InSb with one Tl atom knocked off its site by PBEsol with the dimer method → activation energy Ea for return to the lattice site 0.695 eV
AlAs (Al knock-on, strain −1%) by VASP (LDA) → activation energy Ea for return to the lattice site 0.575 eV, relaxation volume of the pair -8.00 Å³
GaN (Zn knock-on, strain +1%) by PBEsol with the dimer method → activation energy Ea for return to the lattice site 0.572 eV